First-principles data

MACE-MPA-0 (machine-learned potential) run on Mn2Ge [P-62m] (remark: doubtful: it relaxed to a cell whose proportions differ from the given one's by over 8%) finished: GH = 50.16 GPa, aggregate Young's modulus Y (VRH) = 128.8 GPa, elastic tensor component C11 = 214.7 GPa, elastic tensor component C12 = 79.69 GPa, elastic tensor component C13 = 91.05 GPa, elastic tensor component C33 = 84.06 GPa
r²SCAN+SOC run on monoclinic Al2NbPtTa4 [Pm] finished: mean atomic volume = 16.8 Å³/atom